First-principles data

PBEsol0 run on LaNdO3 (P3m1) finished: largest local spin magnetic moment μ_spin = 2.818 μ_B
PBE+U run on EuReBC (Pmmn) finished: largest local spin magnetic moment μ_spin = 6.680 μ_B